DFT results

When Hf$_2$N$_2$Se (space group Immm, No. 71) is calculated with PBEsol, the hole mass (harmonic mean over directions) is 0.279 m_e, the shear modulus (Hill average) is 63.26 GPa, the Young's modulus (Hill average) is 164.5 GPa, the energy relative to the P-3m1 structure is 52.22 meV/atom and the Poisson's ratio (Hill average) is 0.300.
We ran r2SCAN on Rh$_4$YLa$_3$ (space group Cm, No. 8) and found that its density of states within about 0.4 eV of the Fermi level is 0.446 states/eV per atom, its highest zone-centre vibration of the computed cell is 142.7 cm⁻¹ and its energy of mixing from LaRh and YRh in the Cmcm structure is 8.284 meV/atom.
When SnAu$_3$Sb$_2$ (space group I4/mmm, No. 139) is calculated with PBEsol, the density of states within about 0.2 eV of the Fermi level is 0.430 states/eV per atom.
When Pb$_4$NiIr (space group P4/mmm, No. 123) is calculated with PET-OMat-S (machine-learned potential), the volume is 25 Å³ per atom.
We ran Stillinger-Weber (force field) on wurtzite ZnTe (+1.2% shear deformation between [11$\bar{2}$0] and [0001]) and found that its energy relative to the unstrained cell is 0.236 meV/atom and its shear stress is 0.223 GPa.
When Ti$_3$HfN$_4$Br$_4$ (space group Pm, No. 6) is calculated with LDA, the hole mass (harmonic mean over directions) is 1.182 m_e.
We ran HSE06 on Ru (space group R$\bar{3}$m, No. 166) and found that its computed band gap is 0.0 eV. When Ru (phase not stated) is measured, the band gap is 0 eV (a metal, no gap).
We ran r2SCAN on Zn$_3$Al (space group R$\bar{3}$m, No. 166) (+3% (0001) biaxial strain) and found that its lowest optical phonon at the zone centre (negative if imaginary) is 84.32 cm⁻¹.